{"formula": "Pd2Te", "case": "(001) film, thickness ≈ 12 Å, Pt substituted for the outermost Pd", "xc": "HSE06", "workfunction [eV]": 4.90}
{"formula": "rhombohedral trinickel diselenide", "sg": "#155", "case": "(0001) slab, film thickness 9.5 Å", "xc": "HSE06", "workfunction [eV]": 5.37}